Calculated properties

Crystal & System & Method & Remark & Result \\
\hline
Mo(110), with half a layer of O in threefold hollows (2×1) & Si atom (in C3H9Si; bonded to 3 C, and to O of the surface) of reacted SiMe3(OMe) (split into C3H9Si (on O) and CH3O (on Mo)), coverage 0.89 per nm² & RPBE ΔSCF on r2SCAN+rVV10 geometries & its lab check passed, but had no case like this; other products may be lower & Si 2p3/2 core-level binding energy (CLBE, Fermi-level reference, aligned to one measured peak) 101.11 eV \\
amorphous In$_{2}$O$_{3}$ (a-In$_{2}$O$_{3}$) & In atom (bonded to 5 O; 3.51 Å from the defect) at interstitial H (charge -1; as H on metal; nearest metals In at 1.8 Å, In at 2.2 Å, In at 2.8 Å, In at 3.4 Å and In at 3.5 Å) & r2SCAN & such values missed their lab check, which had only other elements; a learned potential made the glass; usually not the lowest form at this charge; the sign means little, as η is near 1 & indium-115 quadrupolar coupling C_Q 306 MHz; asymmetry parameter of the nuclear quadrupole interaction 0.96 \\
insertion reaction ZrF$_{4}$ + SiH$_{2}$ → Zr(SiH$_{2}$F)F$_{3}$ in the gas phase & - & PW6B95-D3(BJ)//ωB97X-D3(BJ) & the same calculation in ωB97M-V missed its lab check on transition metals' reaction enthalpies & enthalpy change from reactants to products at 298 K -120.4 kJ/mol \\
alpha-cristobalite SiO$_{2}$ (101) surface, single silanol coverage 4.9 /nm² & reaction O-SiMe3* + H → O-SiMe2* + CH4 (ligand's removal by a hydrogen atom; following O-H* + SiMe3(NMe2) → O-SiMe3* + HNMe2; the grafted Si is bonded to one O of the surface), surface supercell of 1.63 nm² & ωB97M-V//r2SCAN+rVV10 with a CCSD(T) cluster correction & not checked against measurements & adsorption energy of the reactant before it reacts (negative values mean binding) -0.01 eV; reaction energy after desorption of the gaseous product, relative to the separated reactants -0.48 eV; E$_{rxn}$ with the gaseous product still adsorbed, relative to the separated reactants -0.70 eV; E$_{des}$ of the gaseous product 0.23 eV \\